Computed values

compound & space group & system & method & remark & result \\
\hline
LaScNi2Sn2 & P-3m1 & (10-10) surface plane, 15.3 Å thick layer & HSE03 & - & vacuum work function 4.60 eV \\
Hf3S2SeTe3 & Cm & point defect Ta_Hf (next to 2 S, 1 Se and 3 Te), 1 out of 9 & HSE06+D3(BJ) & - & density of electronic states g(E) within roughly 0.4 eV on either side of the Fermi level 0.212 states/eV per atom \\
Sc4SbBi3 & P2/c & (110) surface plane, 10.6 Å thick layer & HSE06 & doubtful: it includes the strain energy of another functional's geometry & γ_surf 0.78 J m⁻² \\
Zr2NbAu & P4/mmm & - & PBEsol+DMFT & - & calculated energy gap 0.00 eV \\
Mg2PbMnO6 & R3 & neutral O vacancy (site 2 of 2), 40-atom cell, from the pure elements & PBEsol & - & defect formation energy 1.91 eV \\
Ca4GaP & P4/mmm & neutral point defect Ga_P, 24-site supercell & r²SCAN & - & mean outward NN displacement Δr around the defect 0.009 angstrom; maximum atomic displacement in the host lattice 0.019 angstrom \\
CaMgLaAg & P4mm & - & PBEsol & - & ΔH_f -0.17 eV per atom \\
SnGe7Si4 & Pm & neutral point defect V_Ge (site 4 of 7), 24-atom host supercell, chemical potentials taken from the elemental phases & r²SCAN & doubtful & defect formation energy 2.89 eV \\
Pd5Sn & Cmmm & - & PBEsol & - & lowest optical phonon frequency at Γ (imaginary shown as negative) 116.7 1/cm \\
CoIn & P6/mmm & (10-10) surface plane, 10.4 Å thick layer & r²SCAN & doubtful & DOS spin polarization near E_F -26.14 % \\
NiTaO4 & I41md & (110) surface plane, 11.6 Å thick layer & r2SCAN+rVV10 & - & maximum local spin moment 1.054 μ_B \\
HfZrN2 & P-6m2 & Ta substituting for Hf, 8.33% Ta & MVS & - & density of electronic states g(E) within roughly 0.4 eV on either side of the Fermi level 0.253 states/eV per atom \\
MgCd6ZnS8 & P-42m & neutral point defect V_S (next to 3 Cd and 1 Mg), 32-site supercell & DD-RSH-CAM & - & calculated max. energy gap near E_F 2.719 eV; calculated energy separation between the highest filled and lowest empty states 2.719 eV \\
In4Ga3Sb7 & I-4m2 & point defect Ge_Ga (site 2 of 2), 1 out of 6 & r²SCAN & - & energy of substitution 1.15 eV \\
Ti4IrAu & P4/mmm & Pt substituting for Ir, 1 in 4 & r²SCAN & - & energy of substitution 0.19 eV \\
HfZr6In & P4/mmm & neutral point defect V_In, 32-atom host supercell, chemical potentials taken from the elemental phases & HSE06 & doubtful: it includes the strain energy of another functional's geometry & defect formation energy 3.79 eV \\